DFT results

β-silicon nitride [P63/m, hexagonal], Ge_N, charge 0, spin 1/2, on the N site with 3 Si at a mean 1.73 Å, about C3h symmetry, nucleus: N with 3 Si at 1.73 Å, 5.77 Å from the atom with the most spin, mean of 2 alike / r²SCAN on HSE06 geometries (remark: this charge is never the stable one; in a test radical the isotropic part was over 25% off the all-electron value) / isotropic ¹⁴N hyperfine coupling a 0.76 MHz / axial ¹⁴N hyperfine coupling b (A∥ = a + 2b) 0.27 MHz
Si2N2O [Cmc21], Zn on Si's site, charge 0, spin 1, about C1 symmetry, nucleus: N with 2 Si at 1.73 to 1.74 Å and 1 Zn at 1.99 Å, with the most spin, mean of 2 alike / DD-PBE0 on HSE06 geometries / isotropic ¹⁴N hyperfine coupling a 14.0 MHz / axial ¹⁴N hyperfine coupling b (A∥ = a + 2b) 19.2 MHz / quadrupole coupling eQVzz/h of ¹⁴N 5.10 MHz / net spin on the atom (in its Voronoi cell) 0.827 electrons
wurtzite GaN [P63mc], Mg on Ga's site next to a vacancy of Ga, charge -1, spin 3/2, about C1 symmetry, nucleus: N with 3 Ga at 1.93 to 1.94 Å, 3.6 Å from the atom with the most spin / r²SCAN on HSE06 geometries (remark: in a test radical the isotropic part was over 25% off the all-electron value) / isotropic ¹⁴N hyperfine coupling a 19.4 MHz / axial ¹⁴N hyperfine coupling b (A∥ = a + 2b) 11.9 MHz
monoclinic HfO2 [P21/c], N on O's site next to N on O's site, charge -1, spin 1/2, on the O site with 4 Hf at a mean 2.20 Å and the O site with 4 Hf at a mean 2.20 Å, about Ci symmetry, nucleus: N with 4 Hf at 2.11 to 2.25 Å, part of the defect and with the most spin, mean of 2 alike / r²SCAN on HSE06 geometries (remark: this charge is never the stable one; in a test radical the isotropic part was over 25% off the all-electron value) / isotropic ¹⁴N hyperfine coupling a 29.1 MHz / axial ¹⁴N hyperfine coupling b (A∥ = a + 2b) 20.3 MHz
monoclinic zirconia, N_O-V_O pair, charge 0, spin 1/2, on the O site with 4 Zr at a mean 2.21 Å and the O site with 3 Zr at a mean 2.09 Å, about C1 symmetry, nucleus: N with 4 Zr at 2.09 to 2.24 Å, part of the defect, 4.41 Å from the atom with the most spin / HSE06 / isotropic ¹⁴N hyperfine coupling a 0.86 MHz / axial ¹⁴N hyperfine coupling b (A∥ = a + 2b) 1.51 MHz / quadrupole coupling eQVzz/h of ¹⁴N -0.62 MHz / field-gradient asymmetry η 0.88 / net spin on the atom (in its Voronoi cell) 0.052 electrons / net p spin on the atom (in its PAW sphere) 0.009 electrons
4H-silicon carbide [P63mc, hexagonal], N_C-N_i pair, 4H polytype, charge +1, spin 1/2, on the quasi-cubic site of C, about Cs symmetry, nucleus: N with 4 Si at 1.85 to 1.92 Å, part of the defect, 3.78 Å from the atom with the most spin / HSE06 / isotropic ¹⁴N hyperfine coupling a 7.10 MHz / axial ¹⁴N hyperfine coupling b (A∥ = a + 2b) 0.63 MHz / quadrupole coupling eQVzz/h of ¹⁴N -0.98 MHz / field-gradient asymmetry η 0.39 / net spin on the atom (in its Voronoi cell) 0.012 electrons / net s spin on the atom (in its PAW sphere) 0.002 electrons
AlN (aluminum nitride), Ge_N, charge 0, spin 1/2, about C1 symmetry, nucleus: N with 4 Al at 1.87 to 1.89 Å, 3.13 Å from the atom with the most spin, mean of 2 alike / PBEsol on HSE06 geometries / isotropic ¹⁴N hyperfine coupling a 4.70 MHz / axial ¹⁴N hyperfine coupling b (A∥ = a + 2b) 1.65 MHz / quadrupole coupling eQVzz/h of ¹⁴N -0.51 MHz / net spin on the atom (in its Voronoi cell) 0.033 electrons
α-Al2O3 [R-3c], N on O's site next to a vacancy of O, charge 0, spin 1/2, about C1 symmetry, nucleus: N with 4 Al at 1.83 to 1.88 Å, part of the defect, 4.12 Å from the atom with the most spin / PBEsol on HSE06 geometries / isotropic ¹⁴N hyperfine coupling a 11.1 MHz / axial ¹⁴N hyperfine coupling b (A∥ = a + 2b) 3.22 MHz / quadrupole coupling eQVzz/h of ¹⁴N 1.24 MHz / net spin on the atom (in its Voronoi cell) 0.066 electrons
InGaZnO4 (IGZO) [P2/m, monoclinic], F_O-N_O pair, Ga and Zn ordered in rows, charge +1, spin 1/2, on the O site with 2 Ga and 2 Zn at a mean 2.03 Å and the O site with 3 In and 1 Zn at a mean 2.12 Å, about Cs symmetry, nucleus: N with 2 Ga at 1.92 Å and 1 Zn at 1.95 Å, part of the defect and with the most spin / r²SCAN on HSE06 geometries (remark: in a test radical the isotropic part was over 25% off the all-electron value) / isotropic ¹⁴N hyperfine coupling a 60.0 MHz / axial ¹⁴N hyperfine coupling b (A∥ = a + 2b) 39.3 MHz
diamond cubic Si [Fd-3m], Au on Si's site next to N on Si's site, charge +1, spin 1/2, about C1 symmetry, nucleus: N with 3 Si at 1.85 to 1.86 Å, part of the defect, 4.39 Å from the atom with the most spin / PBEsol on HSE06 geometries / isotropic ¹⁴N hyperfine coupling a 0.13 MHz / axial ¹⁴N hyperfine coupling b (A∥ = a + 2b) 0.42 MHz / quadrupole coupling eQVzz/h of ¹⁴N -2.70 MHz / net spin on the atom (in its Voronoi cell) 0.009 electrons
h-boron nitride [P63/mmc, hexagonal], V_N-H_i pair, at the measured lattice, charge +1, spin 1/2, about Cs symmetry, nucleus: N with 3 B at 1.42 to 1.45 Å, 3.04 Å from the atom with the most spin, mean of 2 alike / DD-PBE0 on HSE06 geometries (remark: this charge is never the stable one) / isotropic ¹⁴N hyperfine coupling a 2.54 MHz / axial ¹⁴N hyperfine coupling b (A∥ = a + 2b) 0.96 MHz / quadrupole coupling eQVzz/h of ¹⁴N -0.40 MHz / net spin on the atom (in its Voronoi cell) 0.015 electrons
ZnO (zinc oxide), N_O-V_O pair, charge +2, spin 1/2, about Cs symmetry, nucleus: N with 4 Zn at 1.88 to 2.07 Å, part of the defect and with the most spin / PBEsol on HSE06 geometries / isotropic ¹⁴N hyperfine coupling a 13.4 MHz / axial ¹⁴N hyperfine coupling b (A∥ = a + 2b) 20.6 MHz / quadrupole coupling eQVzz/h of ¹⁴N 3.07 MHz / net spin on the atom (in its Voronoi cell) 0.451 electrons